{"compound": "amorphous Si₃N₄ with surface densities of 4.3 NH₂ and 4.3 NH per nm²", "system": "MoO2Cl2 adsorbed on a full inhibitor layer of benzenethiol (bound by PhSH + NH2* → C6H5S* + NH3; 3.4 per nm²), less one molecule per cell,, surface cell area 1.16 nm²", "method": "transition-state theory on r2SCAN+rVV10", "remark": "not checked against measurements; one patch of a glass that a learned potential made; the slab has a lower form; with estimated vibrations", "Arrhenius activation energy of molecular desorption at 400 °C [eV]": 1.07, "log10 A (s⁻¹), molecular desorption, 400 °C": 17.3, "lg(k_des/s⁻¹), molecular desorption, T = 250 °C": 6.9, "lg(k_des/s⁻¹), molecular desorption, T = 400 °C": 9.2, "lg(k_des/s⁻¹), molecular desorption, T = 550 °C": 10.7}
{"compound": "dried a-SiO₂ with strained, exposed Si sites and 1.4 free OH/nm²", "system": "SiH4 adsorbed, surface cell area 1.45 nm²", "method": "transition-state theory on optB88-vdW//r2SCAN+rVV10", "remark": "not checked against measurements; one patch of a glass that a learned potential made; the slab has a lower form", "Arrhenius activation energy of molecular desorption at 250 °C [eV]": 0.32, "lg(k_des/s⁻¹), molecular desorption, T = 150 °C": 10.2, "lg(k_des/s⁻¹), molecular desorption, T = 250 °C": 10.9, "lg(k_des/s⁻¹), molecular desorption, T = 350 °C": 11.4, "lg(k_des/s⁻¹), molecular desorption, T = 450 °C": 11.7}
{"compound": "clean tungsten (110) surface", "system": "methoxo(methyl)bis(methylcyclopentadienyl)hafnium adsorbed on a full inhibitor layer of aniline (bound by aniline → C6H6N* + ½ H2; 2.0 per nm²), surface cell area 1.48 nm²", "method": "transition-state theory on optB88-vdW//r2SCAN+rVV10", "remark": "not checked against measurements; with estimated vibrations", "Arrhenius activation energy of molecular desorption at 250 °C [eV]": 1.08, "lg(k_des/s⁻¹), molecular desorption, T = 150 °C": 5.9, "lg(k_des/s⁻¹), molecular desorption, T = 250 °C": 8.4, "lg(k_des/s⁻¹), molecular desorption, T = 350 °C": 10.0}
{"compound": "clean ruthenium (0001) surface", "system": "bis(ethylcyclopentadienyl)ruthenium adsorbed on a full inhibitor layer of aniline (bound by aniline → C6H6N* + ½ H2; 1.9 per nm²), surface cell area 1.57 nm²", "method": "transition-state theory on optB88-vdW//r2SCAN+rVV10", "remark": "not checked against measurements; with estimated vibrations", "Arrhenius activation energy of molecular desorption at 250 °C [eV]": 1.04, "lg(k_des/s⁻¹), molecular desorption, T = 150 °C": 5.8, "lg(k_des/s⁻¹), molecular desorption, T = 250 °C": 8.2, "lg(k_des/s⁻¹), molecular desorption, T = 350 °C": 9.8}
{"compound": "bare TiN(100) slab", "system": "(1-ethyl-1,4-cyclohexadiene)(ethylbenzene)ruthenium adsorbed on a full inhibitor layer of butanal (bound by butanal → C4H7O* + ½ H2; 5.6 per nm²), less one molecule per cell,, surface cell area 1.78 nm²", "method": "transition-state theory on optB88-vdW//r2SCAN+rVV10", "remark": "not checked against measurements; with estimated vibrations", "Arrhenius activation energy of molecular desorption at 250 °C [eV]": 0.81, "lg(k_des/s⁻¹), molecular desorption, T = 150 °C": 9.4, "lg(k_des/s⁻¹), molecular desorption, T = 250 °C": 11.3, "lg(k_des/s⁻¹), molecular desorption, T = 350 °C": 12.5}
{"compound": "amorphous Al₂O₃ with 7.2 OH per 100 Å² of surface", "system": "H2 adsorbed on a full inhibitor layer of (dimethylamino)trimethylsilane (bound by SiMe3(NMe2) + H* → SiC3H9* + C2H7N; 2.7 per nm²), surface cell area 1.11 nm²", "method": "transition-state theory on rev-vdW-DF2//r2SCAN+rVV10", "remark": "r2SCAN+rVV10 missed its lab check on layers' densities and losses; one patch of a glass that a learned potential made; the slab has a lower form", "Arrhenius activation energy of molecular desorption at 250 °C [eV]": 0.03, "lg(k_des/s⁻¹), molecular desorption, T = 150 °C": 12.2, "lg(k_des/s⁻¹), molecular desorption, T = 250 °C": 12.3, "lg(k_des/s⁻¹), molecular desorption, T = 350 °C": 12.3, "lg(k_des/s⁻¹), molecular desorption, T = 450 °C": 12.3}
{"compound": "amorphous HfO₂ with 6.7 OH per 100 Å² of surface", "system": "bis(cyclopentadienyl)dimethylhafnium adsorbed on a full inhibitor layer of trimethoxy(propyl)silane (bound by Si(nPr)(OMe)3 + H* → SiC5H13O2* + CH4O; 2.5 per nm²), less one molecule per cell,, surface cell area 1.19 nm²", "method": "transition-state theory on HSE06-D3(BJ)//r2SCAN+rVV10", "remark": "not checked against measurements; one patch of a glass that a learned potential made; with estimated vibrations", "Arrhenius activation energy of molecular desorption at 250 °C [eV]": 1.03, "lg(k_des/s⁻¹), molecular desorption, T = 150 °C": 5.5, "lg(k_des/s⁻¹), molecular desorption, T = 250 °C": 7.8, "lg(k_des/s⁻¹), molecular desorption, T = 350 °C": 9.4}
{"compound": "clean iridium (111) surface", "system": "aniline adsorbed, surface cell area 1.02 nm²", "method": "transition-state theory on optB88-vdW//r2SCAN+rVV10", "remark": "not checked against measurements", "Arrhenius activation energy of molecular desorption at 250 °C [eV]": 2.10, "lg(k_des/s⁻¹), molecular desorption, T = 150 °C": -4.5, "lg(k_des/s⁻¹), molecular desorption, T = 250 °C": 0.3, "lg(k_des/s⁻¹), molecular desorption, T = 350 °C": 3.6, "lg(k_des/s⁻¹), molecular desorption, T = 450 °C": 5.9}
{"compound": "bare Cu(111)", "system": "bis(ethylcyclopentadienyl)ruthenium adsorbed on a full inhibitor layer of acetic acid (bound by AcOH → C2H3O2* + ½ H2; 6.7 per nm²), less one molecule per cell,, 1.48 nm² cell", "method": "transition-state theory on r2SCAN+rVV10", "remark": "not checked against measurements; with estimated vibrations", "Arrhenius activation energy of molecular desorption at 250 °C [eV]": 0.63, "log10 A (s⁻¹), molecular desorption, 250 °C": 18.2, "lg(k_des/s⁻¹), molecular desorption, T = 150 °C": 10.7, "lg(k_des/s⁻¹), molecular desorption, T = 250 °C": 12.2}
{"compound": "clean molybdenum (110) surface", "system": "MoO2Cl2 adsorbed on a full inhibitor layer of ethanethiol (bound by EtSH → C2H5S* + ½ H2; 5.9 per nm²), less one molecule per cell,, surface cell area 1.54 nm²", "method": "transition-state theory on r2SCAN+rVV10", "remark": "not checked against measurements; it binds more strongly between the inhibitors; the adsorbed precursor is ionized, so this holds only at about one per cell; with estimated vibrations", "Arrhenius activation energy of molecular desorption at 400 °C [eV]": 1.10, "log10 A (s⁻¹), molecular desorption, 400 °C": 16.4, "lg(k_des/s⁻¹), molecular desorption, T = 250 °C": 5.8, "lg(k_des/s⁻¹), molecular desorption, T = 400 °C": 8.2, "lg(k_des/s⁻¹), molecular desorption, T = 550 °C": 9.7}
{"compound": "hydroxylated m-ZrO₂(1̄11) surface (4.5 bridging OH/nm²)", "system": "bis(2,4-dimethylpentadienyl)ruthenium adsorbed, surface cell area 1.33 nm²", "method": "transition-state theory on rev-vdW-DF2//r2SCAN+rVV10", "remark": "not checked against measurements", "Arrhenius activation energy of molecular desorption at 250 °C [eV]": 0.76, "lg(k_des/s⁻¹), molecular desorption, T = 150 °C": 8.5, "lg(k_des/s⁻¹), molecular desorption, T = 250 °C": 10.3, "lg(k_des/s⁻¹), molecular desorption, T = 350 °C": 11.5, "lg(k_des/s⁻¹), molecular desorption, T = 450 °C": 12.3}
{"compound": "amorphous TiO₂ with 4.1 OH per 100 Å² of surface", "system": "H2O adsorbed on a full inhibitor layer of trimethoxy(propyl)silane (bound by Si(nPr)(OMe)3 + H* → SiC5H13O2* + CH4O; 2.0 per nm²), surface cell area 1.46 nm²", "method": "transition-state theory on HSE06-D3(BJ)//r2SCAN+rVV10", "remark": "r2SCAN+rVV10 missed its lab check on layers' densities and losses; one patch of a glass that a learned potential made; the reference surface relaxed to a lower form", "Arrhenius activation energy of molecular desorption at 250 °C [eV]": 0.68, "lg(k_des/s⁻¹), molecular desorption, T = 150 °C": 8.1, "lg(k_des/s⁻¹), molecular desorption, T = 250 °C": 9.6, "lg(k_des/s⁻¹), molecular desorption, T = 350 °C": 10.7, "lg(k_des/s⁻¹), molecular desorption, T = 450 °C": 11.4}